Simulation summary

- Zn₅Cd₂S₅Se₂ (R3m), Cl_S defect (site 4 of 5), site fraction 1/15: rev-vdW-DF2 (remark: doubtful: it includes the strain energy of another functional's geometry) substitution energy E_sub 0.8 eV
- Cr₂As (P4/nmm): DFT-PBEsol (remark: doubtful) net spin moment 0.2 μB per atom
- rocksalt CeSb (001), 6.3 Å thick film: DFT-PBEsol calculated band gap 0.0 eV; vs experiment: bulk CeSb (Fm-3m): band gap 0 eV (a metal, no gap)
- L12 Rh₃Ta (Pm3̄m), Cd_Ta defect, site fraction 1/8: DFT-HSE06 density of states N(E) averaged over approximately EF ± 0.4 eV 0.407 states/eV per atom
- ReI3 (P21/m), Mo substituting for Re (7-fold site), 1 in 6: LC-ωPBE total magnetic moment per cell 1 Bohr magnetons
- SnZrHf₂S₈ (C2/m), 2D sheet, 1-layer-thick film: HSE06+D3(BJ) calculated minimum vertical band gap 2.167 eV, hole eff. mass (directional harmonic avg.) 0.384 m₀
- ReTl₂Br₆ (C2/m), 2D sheet, 1-layer-thick film: rVV10 (remark: not the ground state) energy of cleavage 0.3 J/m2
- Ca2PN3 (Cmce), (001) surface, 11.2 Å film: TM (remark: doubtful: it includes the strain energy of another functional's geometry) surface formation energy 1.3 J/m2
- SnLi₄O₄ (Cmcm): MACE-MPA-0 (machine-learned potential) mean atomic volume 11 Å³/atom
- Cu₂NiSr (112̄0) (R3m), 8.2 Å thick film: PET-OMat-S (machine-learned potential) surface formation energy 1.0 J/m2
- Ga₄Mg₆Ba (P6̄m2), Mg_Ga⁰ defect (9-fold site), 33-atom cell, chemical potentials of the pure elements: DFT-r2SCAN E_form 1.6 eV
- NbNi2, (001) film, about 11 Å thick (on the ordered crystal's own axes): DFT-r2SCAN density of states N(E) averaged over approximately EF ± 0.2 eV 0.596 states/eV per atom